According to rigid-ion Morse (force field), MgZnO2 (Pmn21) (+1.6% biaxial strain in the (001) plane, other dimensions held) has a strain-induced change in total energy of 5.548 meV per atom and a ⟨σ$_{∥}$⟩ (tension positive) of 4.326 GPa. At the rVV10 level, Sr$_{2}$CaBr$_{6}$ (#166) shows an electron effective mass of 0.32 m_0. According to PET-MAD-S 1.6 (machine-learned potential), SnHfGe$_{2}$O$_{8}$ (#82) has an elastic stiffness c44 of 57.99 GPa, a Poisson's ratio from the Hill-averaged bulk and shear moduli of 0.333, a longitudinal sound velocity v$_{l}$ (polycrystalline) of 6.540 km/s, a transverse wave speed c$_{T}$ in a polycrystalline solid of 3.270 km/s and a Debye temperature from elastic wave velocities of 501.4 K. According to OFR2, Ru$_{6}$GeSi$_{2}$ (#189) has a mean atomic volume of 13.6 Å³ per atom. According to GFN1-xTB (tight binding), CrNb$_{6}$ (#12) (-0.5% uniaxial strain along [100]) has a mean atomic volume of 17.4 Å³ per atom. At the PET-MAD-S 1.6 (machine-learned potential) level, ZnHfN2 (R-3m) shows a polycrystalline shear modulus in the Voigt-Reuss-Hill approximation of 89.95 GPa, a Hill-averaged Young's modulus of 235.8 GPa, an elastic stiffness c11 of 447.3 GPa, an elastic stiffness c12 of 130.2 GPa, an elastic stiffness c13 of 98.67 GPa and an elastic stiffness c33 of 340.4 GPa. At the PET-OMAD-S (machine-learned potential) level, In$_{2}$Al$_{2}$AsBi$_{3}$ (#156) (remark: without LO-TO splitting) shows a highest-frequency Γ mode without LO–TO splitting of 323 1/cm. At the PET-MAD-S 1.6 (machine-learned potential) level, ZnSrCl$_{4}$ (#88) shows a heat of formation of -2.14 eV atom⁻¹. According to HSE06+BSE, ZrMg$_{6}$O$_{8}$ (#225) has an electron–hole binding energy of the lowest direct excitonic state of 1.769 eV, an energy of the lowest optically active exciton of 4.623 eV and an index of refraction at 589 nm (excitons included) of 1.842. According to LDA, GaNiP (#216) has a mean atomic volume of 13.5 Å³ per atom. At the HSE level, Al$_{3}$Cu$_{2}$Y (#191) shows a lowest Γ-point phonon frequency excluding acoustic modes (imaginary reported as negative) of 124.9 1/cm. According to LDA, Pb3CGe2 (I-4m2) has an elastic stiffness c33 of 86.64 GPa, an elastic stiffness c44 of 36.93 GPa, a Poisson's ratio from the Hill-averaged bulk and shear moduli of 0.291, a longitudinal sound velocity v$_{l}$ (polycrystalline) of 3.362 km/s, a transverse wave speed c$_{T}$ in a polycrystalline solid of 1.825 km/s and a Debye temperature from elastic wave velocities of 207.7 K. At the AM05 level, NiSrP (#187) (on the lattice of SrPtP) shows a density of electronic states g(E) within roughly 0.2 eV on either side of the Fermi level of 0.760 states/eV per atom and a ⟨v$_{F}$⟩ of 3.737 10⁵ m/s. According to SCAN+rVV10, ordered GaP$_{0.2}$As$_{0.6}$Sb$_{0.2}$ (#44) has a harmonic average of the effective mass of holes over crystal directions of 0.095 m_0. According to r²SCAN, GaIrNb (#189) has an ab-plane electron-phonon resistivity at 300 K of 67.79 uOhm cm, a phonon-limited resistivity along the c axis at 300 K of 40.58 uOhm cm, an electron-phonon coupling strength λ of 0.579 and a mean free path of electrons at 300 K of 5.096 nm. At the PET-OMat-S (machine-learned potential) level, IrCuAl2 (Fm-3m) shows a mean atomic volume of 13.6 Å³ per atom.